| Compound | Symmetry | Case | Functional | CBM depth below vacuum [eV] | observed |
|---|---|---|---|---|---|
| Ge2SSe(010) surface | No. 8 | film 5.8 angstroms in thickness | HSEsol | 4.09 | - |
| t-zirconium oxide(100) surface | - | film 9.1 angstroms in thickness | DFT-HSE06 | 1.71 | ZrO2 (phase not stated): electron affinity = 2.4 eV |
| NaSbTe2(11-20) surface | No. 166 | film 10.9 angstroms in thickness | DFT (LDA) | 4.30 | - |
| GeCr2SiSe6 | No. 146 | isolated sheet, 2L | rVV10 | 4.91 | - |
| Tl3Br2I(11-20) surface | No. 187 | film 6.8 angstroms in thickness | DFT-r2SCAN | 2.88 | - |
| GaAlAsSb | P3m1 | (11-20) surface, 8.3 Å film | DFT-r2SCAN | 3.95 | - |
| CdHgS2 | P3m1 | (11-20) surface, 8.3 Å film | r2SCAN+rVV10 | 4.46 | - |
| BiSbTe3 | - | isolated sheet | revPBE+D3(BJ) | 4.36 | - |
| PbS | - | sheet | DFT (LDA) | 3.23 | - |
| vacancy-ordered double perovskite cesium hexabromoplatinate(IV) | No. 225 | (110) face, film 3.9 angstroms in thickness | DFT-r2SCAN | 4.43 | - |
| 4H-CdI2 | P63mc | sheet, 1 layer | r2SCAN+D3(BJ) | 3.72 | - |
| Hg2SeTe(11-20) surface | No. 160 | film 4.6 angstroms in thickness | RPBE | 3.53 | - |